- Li10MgCd2H16 (R-3m, #166): DFT-r2SCAN calculated density 2.04 g/cc, E_hull (compound itself excluded from the hull) 37 meV atom⁻¹, cohesive energy of the solid 2.28 eV atom⁻¹
- γ-titanium aluminide (P4/mmm, #123): DFT-PBE calculated density 3.83 g/cc, E_hull (compound itself excluded from the hull) -26 meV atom⁻¹, cohesive energy of the solid 4.76 eV atom⁻¹, density of states at the Fermi energy 0.90 per eV per atom; vs lab value: TiAl (L1_0, P4/mmm): cohesive energy = 4.51 eV per atom; TiAl (γ, tetragonal, P4/mmm): density = 3.84 g/cm³
- La2Ru2Al (P2_1/c, #14): DFT-r2SCAN calculated density 7.54 g/cc, E_hull (compound itself excluded from the hull) 23 meV atom⁻¹, cohesive energy of the solid 5.26 eV atom⁻¹, density of states at the Fermi energy 0.52 per eV per atom
- CaThIr (P2_1/m, #11): r²SCAN+rVV10 calculated density 8.74 g/cc, cohesive energy of the solid 6.01 eV atom⁻¹, density of states at the Fermi energy 0.756 per eV per atom
- Zn4B6O12Te (I-43m): DFT-r2SCAN calculated density 4.61 g/cc, E_hull (compound itself excluded from the hull) -3 meV atom⁻¹, cohesive energy of the solid 5.65 eV atom⁻¹
- Be2PoTe (I-42d, #122): r²SCAN+rVV10 calculated density 6.23 g/cc, E_hull (compound itself excluded from the hull) 2 meV atom⁻¹, cohesive energy of the solid 3.47 eV atom⁻¹
- CeRhSb (P6_3/mmc, #194): r²SCAN+rVV10 calculated density 8.77 g/cc, E_hull (compound itself excluded from the hull) 64 meV atom⁻¹, cohesive energy of the solid 5.33 eV atom⁻¹, density of states at the Fermi energy 1.15 per eV per atom
- Mg2NbN3 (Immm, #71): DFT-r2SCAN calculated density 4.93 g/cc, E_hull (compound itself excluded from the hull) 44 meV atom⁻¹, cohesive energy of the solid 5.23 eV atom⁻¹
- SrCl2·2H2O (C2/c, #15): r²SCAN+rVV10 calculated density 2.75 g/cc, E_hull (compound itself excluded from the hull) -10 meV atom⁻¹, cohesive energy of the solid 3.90 eV atom⁻¹; vs lab value: density = 2.6715 g/cm³ (298 K)
- Sc2Co3Si5 (P4/mnc, #128): DFT-r2SCAN calculated density 5.09 g/cc, E_hull (compound itself excluded from the hull) 17 meV atom⁻¹, density of states at the Fermi energy 0.35 per eV per atom
- SrAl2Te4 (I422, #97): r²SCAN+rVV10 calculated density 4.68 g/cc, E_hull (compound itself excluded from the hull) 14 meV atom⁻¹, cohesive energy of the solid 3.76 eV atom⁻¹
- LaNi2 (P6/mmm): DFT-r2SCAN calculated density 7.41 g/cc, E_hull (compound itself excluded from the hull) 14 meV atom⁻¹, cohesive energy of the solid 4.68 eV atom⁻¹, density of states at the Fermi energy 0.44 per eV per atom
- SrThSb (I4/mmm, #139): r²SCAN+rVV10 calculated density 7.69 g/cc, E_hull (compound itself excluded from the hull) 308 meV atom⁻¹, cohesive energy of the solid 4.34 eV atom⁻¹, density of states at the Fermi energy 0.63 per eV per atom
- PrIr3B2 (P6/mmm, #191): DFT-r2SCAN calculated density 14.85 g/cc, E_hull (compound itself excluded from the hull) 37 meV atom⁻¹, density of states at the Fermi energy 0.40 per eV per atom
- ZrTa2B6 (P6/mmm, #191): DFT-r2SCAN calculated density 10.11 g/cc, E_hull (compound itself excluded from the hull) 38 meV atom⁻¹, cohesive energy of the solid 7.34 eV atom⁻¹, density of states at the Fermi energy 0.24 per eV per atom
- NaCuH2 (I-42d, #122): DFT-r2SCAN calculated density 3.47 g/cc, E_hull (compound itself excluded from the hull) 38 meV atom⁻¹, cohesive energy of the solid 2.54 eV atom⁻¹